Simulation summary

Compound, Space group, System, Theory, Remark, Result
ZrVRe, Imma, -, DFT (PBE), -, density of states within about 0.2 eV of the Fermi level 0.592 states/eV per atom
CdGa2PbO6, P-3m1, -, revPBE, -, density of states within about 0.2 eV of the Fermi level 0.274 states/eV per atom
1T-PtTe2, -, at a pressure of 3 GPa, DFT-LDA, -, density of states within about 0.2 eV of the Fermi level 0.410 states/eV per atom
B2 PdCu, Pm-3m, -, r2SCAN meta-GGA, "doubtful: the average over energy may be far from the value at the Fermi level itself, and can even change the other way", density of states within about 0.2 eV of the Fermi level 0.851 states/eV per atom
HfWS2Se2, -, nanosheet, WC, -, density of states within about 0.2 eV of the Fermi level 0.522 states/eV per atom
TiWRuPt, P4mm, -, r2SCAN meta-GGA, -, density of states within about 0.2 eV of the Fermi level 0.731 states/eV per atom; mean Fermi velocity 3.594 10⁵ m/s
WSiC2, P63mc, -4.5% uniaxial strain along [0001], DFT (PBEsol), -, density of states within about 0.2 eV of the Fermi level 0.474 states/eV per atom
L12 Ni3Ge, Pm-3m, at a pressure of 2 GPa, DFT (PBEsol), doubtful, density of states within about 0.2 eV of the Fermi level 0.470 states/eV per atom